PBE gives delta-tungsten mononitride [P-6m2, #187] a N(E) within ~0.2 eV of E_F of 0.530 states/eV per atom and a mean Fermi speed of 6.909 10⁵ m/s.